Computed values

gaseous NH, name: imidogen; ωB97M-V//ωB97X-D3(BJ) (remark: a ground state's spin is unsure); adiabatic ionization energy: 13.44 eV
gaseous AlF2(NCMe), name: (acetonitrile)difluoroaluminium; ωB97M-V//ωB97X-D3(BJ) (remark: not checked against measurements); adiabatic ionization energy: 5.67 eV
gaseous SnCl3(NEt2), name: trichloro(diethylamido)tin; B2GP-PLYP-D3(BJ)//ωB97X-D3(BJ) (remark: not checked against measurements; the ion is at best metastable); adiabatic ionization energy: 8.14 eV
gaseous BHI, name: hydridoiodoboron; B2GP-PLYP-D3(BJ)//ωB97X-D3(BJ); adiabatic ionization energy: 7.23 eV
gaseous Cr(CO)5, name: pentacarbonylchromium; B2GP-PLYP-D3(BJ)//ωB97X-D3(BJ) (remark: this method's mean absolute error is over its lab check's limit; a ground state's spin is unsure); adiabatic ionization energy: 8.86 eV
gaseous RhF2(OH), name: difluoro(hydroxo)rhodium; CCSD(T)//ωB97X-D3(BJ) (remark: not checked against measurements; a ground state's spin is unsure); adiabatic ionization energy: 10.58 eV
gaseous TiCl3(NC4H8), name: trichloro(pyrrolidino)titanium; PBE0-D3(BJ)//ωB97X-D3(BJ) (remark: not checked against measurements; the ion is at best metastable); adiabatic ionization energy: 8.29 eV
gaseous Ni(PH3), name: (phosphine)nickel; r²SCAN-D4//ωB97X-D3(BJ) (remark: not checked against measurements); adiabatic ionization energy: 6.63 eV; anion vertical detachment energy: 1.12 eV
gaseous Mo(N2), name: (dinitrogen)molybdenum; ωB97M-V//ωB97X-D3(BJ) (remark: not checked against measurements); adiabatic ionization energy: 6.28 eV; vertical electron affinity: 0.63 eV; adiabatic electron affinity: 0.66 eV; anion vertical detachment energy: 0.64 eV
gaseous MeOCH2CH2OMe, name: 1,2-dimethoxyethane; r²SCAN-D4//ωB97X-D3(BJ); adiabatic ionization energy: 8.43 eV
gaseous CdMe2, name: dimethylcadmium; PBE0-D3(BJ)//ωB97X-D3(BJ) (remark: not checked against measurements); adiabatic ionization energy: 8.40 eV
gaseous NNN; ωB97M-V//ωB97X-D3(BJ) (remark: not checked against measurements); adiabatic ionization energy: 10.90 eV